Computed values

## monoclinic HfO2 (P21/c), Rh on Hf's site, in its lowest form at each charge
HSE06 hybrid DFT results
remark: the supercell may bias an open shell's anisotropy; not checked against measurements
ε(0/-1) − E_VBM at ΔV/V = -1.5% (hydrostatic): 1.833 eV
ε(0/-1) − E_VBM at ΔV/V = +1.5% (hydrostatic): 1.758 eV
(0/-1) charge transition level above the VBM at -2% biaxial strain in the (001) plane: 1.996 eV
(0/-1) charge transition level above the VBM at +2% biaxial strain in the (001) plane: 1.675 eV
ε(0/-1) − E_VBM under [100] uniaxial stress at -1% strain: 1.831 eV
ε(0/-1) − E_VBM under [100] uniaxial stress at +1% strain: 1.733 eV

## polar orthorhombic Pca2₁ HfO₂ with a proton bound to O at the 180° domain wall on (010), defect of charge +1 at the 3-coordinated O site (0.25, 0.75, 0.25) in paraelectric parent coordinates, one per 53 Å² of wall, tetragonal pattern unreversed, polar layers unshifted, oxygen staying within its cation tetrahedron as the wall advances
PBEsol on r2SCAN+rVV10 geometries results
remark: not checked against measurements
domain-wall motion barrier without the defect, for the same wall area: 0.234 eV

## hexagonal osmium (Os) (#194), freestanding 0.65-nm-thick (0001)-oriented thin film, 3 ML thick
PBEsol + non-self-consistent spin-orbit coupling on rescaled r2SCAN geometries results
g(E_F), electronic density of states per atom at the Fermi level: 0.830 states/(eV atom)

## GeH4 adsorbed on a free monolayer of MoS2, coverage 0.72 per nm², intact
r2SCAN+rVV10 results
q_ads (Bader, net): 0.00 e
E_vac(after adsorption) − E_vac(before adsorption): -0.01 eV

## gas-phase reaction Hf(CF3)(NMe2)3 → Hf(CF3)(NMe2)2 + NMe2
a collision-limit estimate on PBE0-D3(BJ) results
remark: not checked against measurements; a species has a lower, rearranged form
log10(k∞,max/s⁻¹) at 200 °C: -23.7
log10(k∞,max/s⁻¹) at 300 °C: -16.0
log10(k∞,max/s⁻¹) at 400 °C: -10.6

## bare GaN(10-10), etch step HBr(g) → Br (on 1 Ga) + H (on 1 N) (HBr splitting its H-Br bond, starting over Ga and N), 0.99 nm² cell
RPBE//r2SCAN+rVV10 results
remark: not checked against measurements
product energy relative to the separated reactants: -2.60 eV

## CaCu5-type Cu₅Y, geometry optimized at the r²SCAN level
r2SCAN meta-GGA results
product of bulk resistivity and electron mean free path for current along a, with constant mean free path: 13.4 ×10⁻¹⁶ Ω m²
(ρ₀λ)_c, constant mean free path: 6.10 ×10⁻¹⁶ Ω m²
constant-mean-free-path ρλ (harmonic mean over the three principal axes): 9.59 ×10⁻¹⁶ Ω m²

## gaseous RhCl2(NH2), name: amidodichlororhodium
B2GP-PLYP-D3(BJ)//ωB97X-D3(BJ) results
remark: not checked against measurements
vertical photodetachment energy of the anion: 3.40 eV

## CH₃C(CH)N(ads) on Mo₃Si(110) with Si termination
rev-vdW-DF2 results
total net Bader charge summed over the adsorbate atoms: -1.90 e
adsorbate-induced work function change, one adsorbate per 1.35 nm²: -0.39 eV
highest harmonic wavenumber of the adsorbate: 3055 cm⁻¹

## benzotriazole adsorbed on bare monoclinic WO3(001), molecular adsorption, coverage 0.92 nm⁻²
rev-vdW-DF2//r2SCAN+rVV10 results
adsorption energy E_ads (negative = exothermic): -1.33 eV

## gallium zinc oxide (amorphous, 2 Ga per 1 Zn), O atom (bonded to 3 Ga; 2.60 Å from the defect) at an O vacancy holding one H (charge -1; as H on metal; the missing O was bonded to 2 Ga and 2 Zn; nearest metals Ga at 1.1 Å, Ga at 1.7 Å, Zn at 2.5 Å, Ga at 3.2 Å and Zn at 3.4 Å)
HSE06 on r2SCAN geometries results
remark: such values missed their lab check; a learned potential made the glass; metals trap two of the electrons, and in HSE06 such forms are almost never as stable as charge +1; includes a lasting rearrangement of the glass
electric quadrupole coupling constant C_Q of the O-17 nucleus: 5.63 MHz

## uncovered (110) face of molybdenum, S atom (bonded to 3 O and C) of intact adsorbed MeSO3H, adsorption density 0.89 nm⁻²
r2SCAN ΔSCF on r2SCAN+rVV10 geometries results
remark: its lab check passed, but had no case like this; at best metastable, as a reacted form is lower
Fermi-referenced S 2p3/2 XPS binding energy calibrated to a single measured peak: 169.55 eV